At the r2SCAN with HSE06 band edges level, Ba vacancy in Ba2AlNbO6 (space group Fm-3m) (remark: further charges may be stable) shows a number of unpaired electrons in the +2 charge state of 0.00, a number of unpaired electrons in the -1 charge state of 1 and a number of unpaired electrons in the -2 charge state of 0.00.
According to r2SCAN with HSE06 band edges, the point defect N<sub>O</sub> in monoclinic MgTeO<sub>4</sub> (space group P2/c, no. 13) (on the 4g position, fractional coordinates 0.28, 0.4, 0.07) (remark: further charges may be stable) has a number of unpaired electrons in the 0 charge state of 1 and a number of unpaired electrons in the -1 charge state of 0.00.
At the r2SCAN+rVV10 with HSE06 band edges level, Al on Ti's site in CuTiPSe5 (space group P-1) (site 2i at 0.23 0.5 0.5) (remark: further charges may be stable) shows a number of unpaired electrons in the 0 charge state of 1 and a number of unpaired electrons in the -1 charge state of 0.00.
At the r2SCAN with HSE06 band edges level, the point defect H<sub>i</sub> in monoclinic magnesium platinum oxide Mg<sub>2</sub>Pt<sub>3</sub>O<sub>8</sub> (space group C2/m, no. 12) shows a number of unpaired electrons in the +1 charge state of 0.00, a number of unpaired electrons in the 0 charge state of 1 and a number of unpaired electrons in the -1 charge state of 0.00.
At the r2SCAN with HSE06 band edges level, the point defect V<sub>C</sub> in orthorhombic MgB<sub>12</sub>C<sub>2</sub> (space group Imma, no. 74) (remark: further charges may be stable) shows a number of unpaired electrons in the +1 charge state of 1, a number of unpaired electrons in the 0 charge state of 0.00, a number of unpaired electrons in the -1 charge state of 1 and a number of unpaired electrons in the -2 charge state of 0.00.
At the r2SCAN with HSE06 band edges level, the point defect Co<sub>As</sub> in monoclinic KCu<sub>4</sub>AsS<sub>4</sub> (space group P2<sub>1</sub>, no. 4) (remark: further charges may be stable) shows a number of unpaired electrons in the -1 charge state of 3 and a number of unpaired electrons in the -2 charge state of 2.
At the r2SCAN with HSE06 band edges level, La on Ba's site in Ba2Hf3O8 (space group C2/m) (remark: further charges may be stable) shows a number of unpaired electrons in the +1 charge state of 0.00 and a number of unpaired electrons in the 0 charge state of 1.
According to r2SCAN with HSE06 band edges, the point defect Cr<sub>Ti</sub> in beta-dibarium titanate (remark: Its formation energy is below zero at every Fermi level, so either the crystal takes up this defect in bulk, or a competing phase that would limit it isn't listed) has a number of unpaired electrons in the +2 charge state of 0.00, a number of unpaired electrons in the +1 charge state of 1, a number of unpaired electrons in the 0 charge state of 2, a number of unpaired electrons in the -1 charge state of 3, a number of unpaired electrons in the -2 charge state of 4 and a number of unpaired electrons in the -4 charge state of 4.
At the r2SCAN+rVV10 with HSE06 band edges level, the point defect V<sub>Cd</sub> in cubic Cd<sub>4</sub>Te<sub>3</sub>Se (space group P-43m, no. 215) shows a number of unpaired electrons in the +2 charge state of 0.00, a number of unpaired electrons in the 0 charge state of 0.00, a number of unpaired electrons in the -1 charge state of 1 and a number of unpaired electrons in the -2 charge state of 0.00.
At the r2SCAN with HSE06 band edges level, Ga vacancy in Ba2GaNbO6 (space group Fm-3m) (remark: further charges may be stable) shows a number of unpaired electrons in the +2 charge state of 1 and a number of unpaired electrons in the -3 charge state of 0.00.
At the r2SCAN with HSE06 band edges level, interstitial Ca in Ca3WO6 (space group P21/c) (remark: further charges may be stable) shows a number of unpaired electrons in the +2 charge state of 0.00 and a number of unpaired electrons in the +1 charge state of 1.
At the r2SCAN with HSE06 band edges level, interstitial Mg in Cs4Mg3H10 (space group Cmce) (remark: further charges may be stable) shows a number of unpaired electrons in the +2 charge state of 0.00, a number of unpaired electrons in the +1 charge state of 1 and a number of unpaired electrons in the 0 charge state of 0.00.
At the r2SCAN with HSE06 band edges level, the point defect H<sub>i</sub> in monoclinic AuAsOS (space group P2<sub>1</sub>, no. 4) shows a number of unpaired electrons in the +1 charge state of 0.00, a number of unpaired electrons in the 0 charge state of 1 and a number of unpaired electrons in the -1 charge state of 0.00.
At the r2SCAN with HSE06 band edges level, the point defect Cl<sub>O</sub> in tetragonal erbium digermanate (8b (0.06, 0.66, 0.18)) shows a number of unpaired electrons in the +1 charge state of 0.00, a number of unpaired electrons in the 0 charge state of 1 and a number of unpaired electrons in the -1 charge state of 0.00.
According to r2SCAN with HSE06 band edges, the point defect La<sub>Ca</sub> in orthorhombic calcium palladium oxide Ca<sub>2</sub>PdO<sub>4</sub> (space group Pbam, no. 55) (remark: further charges may be stable) has a number of unpaired electrons in the +1 charge state of 0.00 and a number of unpaired electrons in the 0 charge state of 1.
At the r2SCAN with HSE06 band edges level, the point defect Zr<sub>Y</sub> in trigonal YF<sub>3</sub> (yttrium(III) fluoride) (space group P-3c1, no. 165) shows a number of unpaired electrons in the +1 charge state of 0.00, a number of unpaired electrons in the 0 charge state of 1, a number of unpaired electrons in the -1 charge state of 2, a number of unpaired electrons in the -2 charge state of 1 and a number of unpaired electrons in the -3 charge state of 0.00.